Simulation summary

| Compound | Space group | Method | Calculated direct band gap [eV] |
|---|---|---|---|
| MgHg3S4 | P-43m | r2SCAN+rVV10 | 0.760 |
| Ge2Bi2S2Te3 | R3m | HSE06 | 1.014 |